Formula, Space group, System, Theory, ΔEf [eV]
fcc copper, -, "neutral copper self-interstitial (Cu_i), 27 atoms per supercell, pure elements as reference", PET-MAD-S 1.6 (machine-learned potential), 4.58
SnGe4Si, P3m1, "neutral tin on the silicon site (SnSi), 54 atoms per supercell, pure elements as reference", r2SCAN, -0.06
Sn4S4SeTe3, Cm, "neutral Te vacancy (site 2 of 3), 24-atom cell, from the pure elements", PBE, 0.40
WSSe, P-6m2, "neutral vacancy on the sulfur sublattice (VS) (site 2 of 2), 36 atoms per supercell, pure elements as reference", PBE+D3(BJ), 3.61